Calculated properties

| Compound | Space group | Case | Method | Remark | Result |
|---|---|---|---|---|---|
| Al adatom on Nb(110) | - | - | r2SCAN+rVV10 | - | distance to the nearest Nb atom (at its lowest site) 2.62 Å; height above the clean surface's outermost atom (at its lowest site) 1.90 Å; Bader charge (at its lowest site) 0.04 e; magnitude of its Hirshfeld spin moment (at its lowest site) 0.00 μB |
| Al | Fm-3m | randomly placed Ge atoms on Al sites, 12.0 per 100 lattice sites, atoms at rest, averaged over directions | r2SCAN + Kubo-Greenwood on PBEsol geometries | - | residual resistivity 7.3 μΩ cm; residual resistivity per defect concentration 0.61 μΩ cm per % of sites |
| 4-atom Bi cluster on β-Si3N4(10-10) with 4.5 NH2 and 4.5 NH per nm² | - | lowest-energy structure found, unreacted with the surface | GGA-PBEsol | the same calculation in r2SCAN+rVV10 missed its lab check | binding energy per atom against isolated adatoms (positive if bound) 2.33 eV; energy to detach one atom as an isolated adatom 3.37 eV; binding energy per atom against free atoms (positive if bound) 2.48 eV; energy to split into adsorbed clusters of 2 and 2 atoms 2.68 eV |
| CoCp(CO)2 adsorbed on aminated monoclinic HfO2(001), with 3.8 bridging NH2 and 3.8 bridging OH per nm² | - | non-dissociative adsorption, θ = 0.95 nm⁻² | r2SCAN+rVV10 | the surface is metastable, as it has a lower form; at best metastable, as a reacted form is lower in r2SCAN+rVV10 | net Bader charge on the adsorbate 0.01 e; vacuum level shift on adsorption -0.66 eV |
| gas-phase protonolysis TS for Ti(CH3)Cl3 + CH3CH(CH3)OH → Ti(CH3CH(CH3)O)Cl3 + CH4 | - | on the S = 0 spin surface | ωB97X-D3(BJ) | - | Ti-C distance (breaking bond) 2.29 Å; Ti-C Mayer bond order (breaking bond) 0.75; H-O distance (breaking bond) 1.19 Å; H-O Mayer bond order (breaking bond) 0.43; Ti-O distance (forming bond) 1.96 Å; Ti-O Mayer bond order (forming bond) 0.61 |
| α-cristobalite SiO2(101) slab terminated with F at an areal density of 4.9 nm⁻² | - | etch step (*O)SiF3 + CF3(g) → *O• + SiF3(CF3)(g) (CF3• breaking the last Si-O back bond, from the Si side; once the site has reacted with 2 HF), cell area 1.63 nm² | HSE06-D3(BJ)//r2SCAN+rVV10 | not checked against measurements | adsorption energy before reaction (negative if bound) -0.10 eV; reaction energy (from the separated reactants to the separated products) 2.67 eV; reaction energy (from the separated reactants to the adsorbed products, before desorption) 2.30 eV; desorption energy of the gaseous product 0.37 eV |
| gallium nitride | - | Zn(Ga)-V(N) associate, charge +1, spin 1/2, about Cs symmetry, nucleus: Ga with 3 N at 1.89 Å, 3.51 Å from the atom with the most spin | PBEsol on HSE06 geometries | this charge is never the stable one | quadrupole coupling eQVzz/h of ⁶⁹Ga 84.2 MHz; net spin on the atom (in its Voronoi cell) 0.132 electrons |
| amorphous phase of In-Ga-Zn-O with 2:1:2 cation stoichiometry | - | Zn atom (neighbours O at 1.90, 1.92 and 1.94 Å; nearest metal Zn at 2.77 Å; 2.52 Å from the defect) at an O vacancy (charge +2; the missing O was bonded to 2 In and 1 Zn; nearest metals In at 2.2 Å, In at 2.3 Å, Zn at 2.5 Å, Zn at 2.9 Å and Ga at 3.5 Å) | HSE06 ΔSCF on r2SCAN geometries | not checked against measurements; a learned potential made the glass; without the cell's charged background, about 0.2 eV higher per unit of positive charge | core-level Zn 2p binding-energy shift (relative to its element's mean in the defect-free film) 1.25 eV |
| amorphous indium gallium zinc oxide (In:Ga:Zn = 3:2:1 in atomic ratio) with interstitial chlorine | - | average over sites, Fermi energy at the conduction band bottom, with respect to ½Cl2 | r²SCAN | a learned potential made the glass; not checked against measurements | formation energy (charge -1) -0.67 eV |
| aluminum nitride | - | Pt(Al), charge -2, spin 1/2, about C1 symmetry, nucleus: Al with 4 N at 1.88 to 1.89 Å, 5.08 Å from the atom with the most spin | HSE | the isotropic part lacks core polarization | isotropic ²⁷Al hyperfine coupling a 8.13 MHz; axial ²⁷Al hyperfine coupling b (A∥ = a + 2b) 0.83 MHz |
| H2 adsorbate on the NiAl(110) slab with mixed Al–Ni termination and a pre-existing H adlayer of 14.9 atoms/nm² | - | supercell area of 0.94 nm² | rev-vdW-DF2 | - | H-H bond length within the adsorbate 0.75 Å |
| inward diffusion of N at the Si-terminated tetragonal WSi2(112) surface | - | the most weakly bound atom of an adsorbed layer of 9.7 N atoms/nm² (8 per cell), with the others left on the surface, from its most stable site up to 2.15 Å deep to that 2.15 to 4.3 Å deep | r2SCAN+rVV10 + harmonic transition-state theory on rescaled rev-vdW-DF2 geometries and vibrations | not checked against measurements; the layer reconstructs the surface, and other reconstructions may be lower | log10 of the rate constant in s⁻¹ (200 °C) -22.7; log10 of the rate constant in s⁻¹ (300 °C) -16.4; log10 of the rate constant in s⁻¹ (400 °C) -12.1 |